When a LaLuO3 (100)/Na2S5 (110) junction is calculated with r²SCAN+rVV10, the work of interfacial separation is 0.654 J/m2, the shortest interfacial contact distance is 2.13 Å and the interface dipole is 0.827 eV.
We ran r²SCAN+rVV10 on AlF3 (01−12) (rhombohedral trifluoride structure) covered by In (101) (remark: this method failed a lab check: a work of adhesion's change between two substrates) and found that its work of separation (WoS) is 0.250 J/m2, its interfacial work of adhesion (bounded above by 2γ of the metal) is 0.246 J/m2 and its Young's contact angle is 122 °.
We ran r²SCAN+rVV10 on a Cs2PtC2 (10-10)/ZnTe (100) junction and found that its work of interfacial separation is 0.208 J/m2, its shortest interfacial contact distance is 3.68 Å and its interface dipole is -2.42 eV.
When R3m Sb2TeSe2(0001) on P63/mmc MoTe2(0001), fit 2 is calculated with r²SCAN+rVV10, the work of interfacial separation is 0.290 J/m2 and the shortest interfacial contact distance is 3.78 Å.
We ran r²SCAN+rVV10 on Fm-3m ZrN(100) on P6/mmm AlB2(10-11) and found that its work of interfacial separation is 1.88 J/m2, its shortest interfacial contact distance is 2.08 Å and its contact potential difference Φ(ZrN) − Φ(AlB2) is -2.27 eV.
We ran r²SCAN+rVV10 on a GdSb (100)/BeO (10-10) junction (remark: this method failed a lab check: work of separation) and found that its work of interfacial separation is 1.22 J/m2.
When P-6m2 ZrTe(11-20) on I4/mmm WSi2(001), fit 4 is calculated with r²SCAN+rVV10, the work of interfacial separation is 2.26 J/m2, the shortest interfacial contact distance is 2.51 Å and the contact potential difference Φ(ZrTe) − Φ(WSi2) is -0.942 eV.
We ran r²SCAN+rVV10 on a RbDyO2 (0001)/InP (110) junction and found that its work of interfacial separation is 0.250 J/m2, its shortest interfacial contact distance is 3.59 Å and its interface dipole is -2.37 eV.
When a TiAl (101)/hexagonal BN (0001) junction is calculated with r²SCAN+rVV10 (remark: this method failed a lab check: work of separation), the work of interfacial separation is 0.329 J/m2.
When a LaCuOS (102)/AlGaAs2 (100) [zincblende (110)] junction is calculated with r²SCAN+rVV10, the work of interfacial separation is 1.19 J/m2, the shortest interfacial contact distance is 1.80 Å and the interface dipole is -1.30 eV.
When a V3S (110)/MgAg (110) junction is calculated with r²SCAN+rVV10, the work of interfacial separation is 2.05 J/m2, the shortest interfacial contact distance is 2.64 Å and the contact potential difference Φ(V3S) − Φ(MgAg) is -0.643 eV.
When an Ag (100)/LiCl (100) junction is calculated with r²SCAN+rVV10 (remark: this method failed a lab check: work of separation), the work of interfacial separation is 0.383 J/m2.
When a ZrN (100)/K2PtS2 (013) junction, fit 2 is calculated with r²SCAN+rVV10 (remark: this method failed a lab check: work of separation), the work of interfacial separation is 0.901 J/m2.
When a RbF (100)/CuInS2 (101) junction is calculated with r²SCAN+rVV10, the work of interfacial separation is 0.465 J/m2, the shortest interfacial contact distance is 2.10 Å and the interface dipole is -2.20 eV.
We ran r²SCAN+rVV10 on an orthorhombic BaTiO3 (010)/Al2TiO5 (010) junction and found that its work of interfacial separation is 1.35 J/m2, its shortest interfacial contact distance is 1.84 Å and its interface dipole is -1.68 eV.
When a Ba3P4 (010)/InGaN2 (100) [wurtzite (11-20)] junction, fit 2 is calculated with r²SCAN+rVV10, the work of interfacial separation is 0.981 J/m2, the shortest interfacial contact distance is 2.55 Å and the interface dipole is -1.08 eV.
We ran r²SCAN+rVV10 on a TeO3 (11-20)/InP (110) junction and found that its work of interfacial separation is 2.77 J/m2, its shortest interfacial contact distance is 1.57 Å and its interface dipole is 3.23 eV.
When R-3c AlF3(10-14) on P3221 SiO2(01-11) is calculated with r²SCAN+rVV10, the work of interfacial separation is 1.14 J/m2, the shortest interfacial contact distance is 1.60 Å and the interface dipole is 1.61 eV.
When a Pd (110)/BiO2 (100) junction is calculated with r²SCAN+rVV10 (remark: this method failed a lab check: work of separation), the work of interfacial separation is 1.17 J/m2.
When an AlSb (110)/Ag2O3 (010) junction is calculated with r²SCAN+rVV10, the work of interfacial separation is 6.44 J/m2, the shortest interfacial contact distance is 1.68 Å and the interface dipole is -1.45 eV.
When a ScAlN2 (110) [wurtzite (10-10)]/MgAl2Se4 (0001) junction, fit 2 is calculated with r²SCAN+rVV10, the work of interfacial separation is 0.415 J/m2, the shortest interfacial contact distance is 3.09 Å and the interface dipole is -0.0201 eV.
We ran r²SCAN+rVV10 on Im-3m Na(100) on Fm-3m Ni(111), fit 3 and found that its work of interfacial separation is 1.42 J/m2, its shortest interfacial contact distance is 2.71 Å and its contact potential difference Φ(Na) − Φ(Ni) is -2.32 eV.
When a NbB (001)/Bi3Se4 (0001) junction is calculated with r²SCAN+rVV10, the work of interfacial separation is 2.11 J/m2, the shortest interfacial contact distance is 1.99 Å and the contact potential difference Φ(NbB) − Φ(Bi3Se4) is -1.55 eV.
When a LuMg (100)/ZnGeAs2 (100) junction, fit 2 is calculated with r²SCAN+rVV10 (remark: this method failed a lab check: work of separation), the work of interfacial separation is 3.13 J/m2.